We ran r2SCAN on Li6Sn2O7 in P-1 and found that its hole effective mass along a direction 10° from [1−11] is 2.0 mₑ, its hole effective mass along a direction 15° from [10−1] is 4.2 mₑ and its hole effective mass along a direction 18° from [110] is 8.1 mₑ.

We ran r2SCAN+rVV10 on C15H11BrO in P-1 and found that its effective mass of holes at 8° to the b-axis is 3.1 mₑ, its m_h at 19° to the (100) plane normal is 19 mₑ and its effective hole mass along a direction tilted 19° from the normal to the a–b plane is 27 mₑ.

When K2FeCl2F2 in C2/m is calculated with r2SCAN+U, the b-axis hole mass m_h,b is 9.5 mₑ.

We ran r2SCAN on BaSrTi2O6 in I4mm and found that its effective hole mass parallel to the ab plane is 1.0 mₑ and its effective mass of holes in the c direction is 40 mₑ.